First-principles data

crystal; symmetry; theory; remark; result
Pt₂AgIn; P4/mmm; PBEsol; -; "density of states within about 0.2 eV of the Fermi level 0.235 states/eV per atom; mean Fermi velocity 5.918 10⁵ m/s; shear modulus (Hill average) 63.22 GPa; Young's modulus (Hill average) 170.3 GPa; elastic constant C11 245.1 GPa; elastic constant C12 143.1 GPa"
Rb₂ZnSe₂; Ibam; r2SCAN+D3(BJ); doubtful; hole mass (harmonic mean over directions) 1.711 m_e
ordered In₀.₂Al₀.₈P; I4̄; r²SCAN; -; volume 21.5 Å³ per atom
Hg4SSe3; Pm; PET-MAD-S 1.6 (machine-learned potential); -; elastic Debye temperature 141.5 K